Calculated properties

Q: What does PW91 give for the point defect P_Si (next to 3 Ge and 1 Si) in Ge7Si3 in Cm, monoclinic (1 in every 9 substituted) (remark: doubtful: it includes the strain energy of another functional's geometry)?
A: The ΔE_sub is 0.50 eV.

Q: What does GGA-PBEsol give for Zn substituting for Fe in FeCoNi in P3m1 (1 in 9)?
A: The ΔE_sub is -0.27 eV.

Q: What does GGA-PBEsol give for the point defect Si_Bi in intermetallic CuBi in P63/mmc, hexagonal (1 in every 16 substituted)?
A: The ΔE_sub is 0.41 eV.

Task: estimate the r²SCAN result for Sr substituting for Na in monoclinic NaOH in P21/m (1 in 16).
Answer: ΔE_sub -0.74 eV

Task: estimate the MACE-MPA-0 (machine-learned potential) result for the point defect Si_P (next to 3 Al and 1 Ga) in gallium aluminum phosphide (GaAlP2) in P3m1, trigonal (1 in every 18 substituted).
Answer: ΔE_sub 1.73 eV

Task: estimate the MACE-MPA-0 (machine-learned potential) result for the point defect Pb_Mo in intermetallic MoRu7 in Cmm2, orthorhombic (1 in every 4 substituted).
Answer: ΔE_sub 2.42 eV

Task: estimate the DFT-LDA result for In substituting for Sn in SnSi2O6 in C2 (1 in 4) (remark: doubtful: it includes the strain energy of another functional's geometry).
Answer: ΔE_sub 2.40 eV

Task: estimate the GGA-PBE result for the point defect Sn_P in cubic gallium phosphide (1 in every 16 substituted) (remark: doubtful: it includes the strain energy of another functional's geometry).
Answer: ΔE_sub 2.06 eV